Task: estimate the HSE06+D3(BJ) result for a neutral tin-on-cadmium antisite in Cd2SnBr6 in C2/m (36-atom cell).
Answer: theoretical widest band gap in the vicinity of the Fermi level 3.165 eV and theoretical HOMO-LUMO gap 3.165 eV

Task: estimate the hybrid DFT (HSE06) result for P substituting for C (site 1 of 2) in ZrTi5C6 in C2/m (1 in 18).
Answer: energy of substitution 0.66 eV